According to HSE06, Co6HfTaTiSi6 (space group Fmm2, #42) (P = 10 GPa) has a computed bandgap of 0.00 eV.

At the CHGNet 0.3.0 (machine-learned potential) level, HfNiAl (space group P-62m, #189) (-2.4% uniaxial deformation along [1-100]) shows a strain energy of 1.040 meV/atom and a uniaxial tensile stress (negative in compression) of -0.874 GPa.

At the rVV10 level, C7H6P2 (space group P21, #4) (remark: doubtful: the cell isn't fully relaxed) shows an average volume per atom of 11.7 Å3/atom.

According to PET-OMAD-S (machine-learned potential), Sr3PSb (space group Pmmn, #59) has an enthalpy of formation of -1.07 eV/atom.

According to optB86b-vdW, Ba2TaPbO6 (space group P4/mmm) (remark: doubtful: it includes the strain energy of another functional's geometry) has an enthalpy of formation of -2.64 eV/atom.

At the r2SCAN level, FeBi2O6 (space group Pnnm, #58) shows a mass per unit volume of 7.323 g/cc, an average nearest-neighbour interatomic distance of 1.947 angstrom, a length of lattice vector a of 5.350 angstrom, a lattice parameter b of 5.708 angstrom, a c-axis length of 8.462 angstrom and a mean bond length between the Fe site and its 6 nearest neighbours of 1.864 angstrom.

At the rVV10 level, C26H16Te2 (space group P2/c, #13) (remark: without LO-TO splitting) shows an ω_max(Γ) of 3110 cm^-1.

According to PBEsol, CaCoSb2 (space group P4/nmm) (at 2 GPa) has an average volume per atom of 21.6 Å3/atom.